| Compound | Case | Functional | Remark | Result |
|---|---|---|---|---|
| an isolated pair of neutral N and Mo atoms | lowest electronic state found, spin-unrestricted | scalar-relativistic r²SCAN | - | ⟨S**2⟩ at r = 0.45 Å 0.75; ⟨S**2⟩ at r = 0.5 Å 0.75; ⟨S**2⟩ at r = 0.6 Å 0.75; ⟨S**2⟩ at r = 0.7 Å 0.98; ⟨S**2⟩ at r = 0.8 Å 0.77; ⟨S**2⟩ at r = 0.9 Å 3.75 |
| amorphous InGaZnO<sub>4</sub> generated with a cooling rate of 3 K/ps | Ga atom (neighbours O at 1.79, 1.83 and 1.89 Å; H at 1.58 Å; nearest metal Zn at 2.90 Å; 1.58 Å from the defect) at interstitial H (charge -1; as H on metal; nearest metals Ga at 1.6 Å, Zn at 2.0 Å, Ga at 2.7 Å, Ga at 2.8 Å and Zn at 3.0 Å) | r²SCAN ΔSCF | not checked against measurements; a learned potential made the glass; usually not the lowest form at this charge; without the cell's charged background, about 0.2 eV higher per unit of positive charge | gallium 2p core-level binding energy minus its mean value in the film without defects -0.21 eV |
| gas-phase reaction CF2CCHCCF → CF2CCCCF + H | - | a collision-limit estimate on CCSD(T)//PBE0-D3(BJ) with Lindemann falloff | not checked against measurements | log10 of an upper bound on the rate constant in s⁻¹ at 300 °C, in 100 Pa of N<sub>2</sub> -15.0 |
| amorphous In-Ga-Zn oxide (In:Ga:Zn = 2:2:1) | O atom (bonded to 1 In and 2 Ga; 3.11 Å from the defect) at interstitial H (charge -1; as H on metal; nearest metals In at 1.8 Å, In at 1.9 Å, Ga at 2.7 Å, Ga at 3.2 Å and In at 3.4 Å) | LAK on r²SCAN geometries | such values missed their lab check; a learned potential made the glass; usually not the lowest form at this charge | electric quadrupole coupling constant C_Q of the O-17 nucleus 5.52 MHz |